ScPtPdZn in I-4m2 was studied in r²SCAN, where its E_f equals -0.95 eV/atom.
Al2MgSi2 in P-3m1, #164 was studied in PET-MAD-S 1.6 (machine-learned potential), where its E_f equals -0.02 eV/atom.
Within PBEsol, CdFeRhSc in F-43m, #216 is found to have an E_f of -0.16 eV/atom.
Al2AsGa4Sb5 in C222, #21 was studied in PBEsol, where its E_f equals 0.02 eV/atom.
TiAs2 (titanium diarsenide) in P6422, #181 was studied in HSE06, where its E_f equals -0.52 eV/atom.
Within PBEsol+D3, Al2CaTe4 in Cccm, #66 (remark: doubtful: it includes the strain energy of another functional's geometry) is found to have an E_f of -0.73 eV/atom.
Nb2Ru in I4/mmm, #139 was studied in PET-MAD-S 1.6 (machine-learned potential), where its E_f equals -0.22 eV/atom.
Within LDA, Au2Ti3W in P4/mmm, #123 (remark: doubtful: it includes the strain energy of another functional's geometry) is found to have an E_f of -0.31 eV/atom.
Cu5TeY in P4/mmm, #123 was studied in r2SCAN+SOC, where its E_f equals 0.14 eV/atom.
Within PBEsol, Al4GaPSb4 in R3m, #160 is found to have an E_f of -0.16 eV/atom.
Within HSE06, Be2CdTe5Zn2 in I-4m2, #119 is found to have an E_f of -0.53 eV/atom.
Within PET-OMat-S (machine-learned potential), Au3Ti in P4/mmm, #123 is found to have an E_f of -0.29 eV/atom.
Al4BiIn2P5 in P3m1, #156 was studied in PBEsol, where its E_f equals -0.29 eV/atom.
Cd2Cu2MgSr in P-3m1, #164 was studied in r²SCAN, where its E_f equals -0.12 eV/atom.
Within HSE06, MoWRh4Cu2 in Cmmm is found to have an E_f of -0.19 eV/atom.
C40 niobium disilicide was studied in PET-MAD-S 1.6 (machine-learned potential), where its E_f equals -0.53 eV/atom. As measured, NbSi2 (P6222) has a formation enthalpy of -32.1 kcal/mol, or -0.464 eV/atom (298 K).